DFT results

Task: estimate the rev-vdW-DF2 result for the elementary step SiIOCH(CH3)2* → SiOCH(CH3)2* + I* over the silicon-terminated (021) facet of C49-phase TiSi2 (axis convention a < c < b) (remark: this method missed its lab check; the surface itself rearranges; no saddle, as the path falls straight to the products).
Answer: energy of the proposed path's top above the adsorbed reactant 0.01 eV

Task: estimate the detailed balance with unit sticking on optB88-vdW//rev-vdW-DF2 result for CH3CHCHC(CH3)O on the Al-terminated (100) surface of NiAl (remark: the same calculation in rev-vdW-DF2 missed its lab check on binding energies).
Answer: log10 of the desorption rate constant in s⁻¹ (200 °C) -17.1, log10 of the desorption rate constant in s⁻¹ (300 °C) -10.8 and log10 of the desorption rate constant in s⁻¹ (400 °C) -6.4

Task: estimate the HSE06 on r2SCAN geometries result for the S knock-on in MoS2 (2H polytype (3 Mo neighbours), 150-atom box at 0 K on the r2SCAN+rVV10 lattice, knock-on aimed ~3° off one bond, into its partner, 3° from head-on at a bonded neighbour, 47° from the c axis, clearing the Mo atom 2.4 Å ahead by 0.1 Å, single 24.8 eV knock-on run) (remark: not checked against measurements).
Answer: potential energy over the perfect crystal's (at the trajectory's highest frame) 19.76 eV

Task: estimate the r2SCAN result for Ar trapped at a vacancy of Ta in TaN (P-62m) (the lowest of the inequivalent Ta sites, Ar next to 3 N and 1 Ta) (remark: not checked against measurements; the small cell strains the interstitial, raising its energy; includes the vacancy's move to another kind of site).
Answer: binding energy of interstitial Ar to the vacancy (positive if they attract, without zero-point energy) 7.24 eV and binding energy of interstitial Ar to the vacancy (positive if they attract, with zero-point energy) 7.27 eV

Task: estimate the LAK on r2SCAN geometries result for an O atom (bonded to 3 In and 1 Zn; 2.50 Å from the defect) at an O vacancy holding two H (charge +2; as one H on metal and a hydroxyl; the missing O was bonded to 1 In and 3 Zn; nearest metals In at 1.9 Å, Zn at 2.2 Å, Zn at 2.2 Å, Zn at 2.3 Å and In at 3.3 Å) in amorphous oxide of In and Zn in the atomic ratio 1:3 (remark: such values missed their lab check; a learned potential made the glass).
Answer: quadrupole coupling C_Q of ¹⁷O 2.91 MHz

Q: What does r2SCAN molecular dynamics give for one impact of a neutral 25 eV Ar atom on hydroxylated monoclinic HfO2(-111), with 2.3 terminal OH and 2.3 bridging OH per nm², after adding 6.1 HF per nm² (θ = 0°, impact point 0.1 Å from the uppermost Hf atom, impact parameters 1.56 Å and 1.62 Å to two H atoms at +0.9 Å and +0.8 Å relative to the top, Ts = 0 K) (remark: the total energy wasn't well conserved; one trajectory, not a mean)?
A: The kinetic energy of the atoms that stay (at the run's end, after 435 fs) is 5.75 eV, the gain in potential energy (at the run's end, after 435 fs) is 11.11 eV and the energy carried off by the damping that stands for the surrounding solid (at the run's end, after 435 fs) is 7.47 eV.

Q: What does r2SCAN+rVV10 on rev-vdW-DF2 geometries give for an ordered monolayer of the alkene C8H7F9 (Si-H* + R-CH=CH2 → Si-CH2CH2R*, R = 1H,1H,2H,2H-perfluorohexyl) on Si(111), with one H on each top Si atom (remark: this kind of calculation missed its lab check)?
A: The packing density with the lowest energy per molecule (out of 2.23, 2.61 and 3.13) is 3.13 molecules/nm².

Q: What does r2SCAN give for an O atom (bonded to 2 In and 1 Ga; 3.21 Å from the defect) at interstitial H (charge +1; as a hydroxyl; nearest metals Ga at 2.5 Å, In at 2.6 Å, Ga at 2.6 Å, In at 2.6 Å and Ga at 2.7 Å) in amorphous In-Ga oxide (In:Ga = 1:5) (remark: not checked against measurements; a learned potential made the glass; without the cell's charged background, about 0.2 eV higher per unit of positive charge; with the core hole its sign may differ)?
A: The initial-state O 1s binding-energy shift (relative to its element's mean in the defect-free film) is -0.63 eV and the initial-state O 1s binding-energy shift (relative to the same atom without the defect) is 0.28 eV.

Task: estimate the rev-vdW-DF2 on r2SCAN+rVV10 geometries result for isolated Sr atom on defective free-standing ML GaSe (one V_Se, upper face) (remark: the same calculation in r2SCAN+rVV10 missed its lab check).
Answer: binding energy (at its deepest site, against the free atom, positive if bound) 2.55 eV, energy relative to the free atom (at the transition state for passing through) -1.45 eV, energy relative to an adatom on the pristine sheet (at its deepest site) -1.12 eV and energy relative to an adatom on the pristine sheet (at the transition state for passing through) -0.01 eV

Task: estimate the HSE06 on r2SCAN geometries result for an O atom (bonded to 3 Ga and 1 Zn; 3.32 Å from the defect) at interstitial H (charge -1; as a hydroxyl; nearest metals Ga at 2.4 Å, Zn at 2.5 Å, Zn at 2.5 Å, Ga at 2.6 Å and Ga at 2.7 Å) in amorphous oxide of Ga and Zn in the atomic ratio 5:1 (remark: such values missed their lab check; a learned potential made the glass; metals trap two of the electrons; includes a lasting rearrangement of the glass).
Answer: quadrupole coupling C_Q of ¹⁷O -3.78 MHz

Task: estimate the r2SCAN+rVV10 result for the reaction Zn-O + H2 → Zn-H + H-O of one molecule with one Zn-O bond in amorphous phase of InGaZnO4 (one representative bond, r = 2.06 Å, attacked atom Zn (neighbors O ×5), leaving atom O (neighbors Zn ×2, In ×2, angles to the bond 84°/115°/138°)) (remark: not checked against measurements; a learned potential made the glass; the search is unsure in glasses with a metal).
Answer: energy of the molecule beside the bond before it reacts (relative to the free gas and the empty glass) 0.51 eV

Q: What does r2SCAN+rVV10 give for Zn0.67Mg0.33O:Ga with compensating cation vacancies, layered hexagonal with the layers fixed flat, cation-site fractions 4.17% Ga and 2.08% vacant (stress-free, Zn29Mg16Ga2O48 SQS supercell, one configuration)?
A: The mean Bader charge of Zn is 1.30 e, the mean Bader charge of Mg is 1.74 e, the mean Bader charge of Ga is 1.94 e and the mean Bader charge of O is -1.45 e.

Task: estimate the rev-vdW-DF2 result for Ru(dmbd)(CO)2 adsorbed on Al/Ru-terminated RuAl(110) (dmbd: 2,3-dimethylbutadiene).
Answer: net Bader charge on the adsorbate -1.63 e, work function change on adsorption (one adsorbate per 1.77 nm²) -0.48 eV and highest harmonic wavenumber of the adsorbate 3117 cm-1

Task: estimate the PBEsol result for IrAl (CsCl prototype), Σ5 (310)[001] symmetric tilt GB, Sn on Ir site (area per solute atom of 0.85 nm²) (remark: not checked against measurements).
Answer: segregation energy from a substitutional site in bulk IrAl (negative if bound) (most stable site) -2.74 eV

Task: estimate the LAK on r2SCAN geometries result for an O atom (bonded to 1 In, 1 Ga and 1 Zn; 2.66 Å from the defect) at an O vacancy (charge 0; the missing O was bonded to 2 In, 1 Ga and 1 Zn; nearest metals In at 1.7 Å, In at 1.9 Å, Zn at 2.6 Å, Ga at 3.2 Å and Ga at 3.3 Å) in amorphous 5:1:3 indium-gallium-zinc oxide (remark: such values missed their lab check; a learned potential made the glass).
Answer: quadrupole coupling C_Q of ¹⁷O 4.74 MHz

Task: estimate the PBEsol on r2SCAN geometries result for amorphous Ti35Al15N50 with one Ti atom replaced by V (site average) (remark: not checked against measurements; a learned potential made the glass; only 2 sites gave a value; sites were chosen for an easy hop of the host's atom).
Answer: binding energy to a neighbouring Ti vacancy (positive if they attract) -0.20 eV and activation energy of the vacancy hop relative to Ti's own (barrier difference less binding) 0.56 eV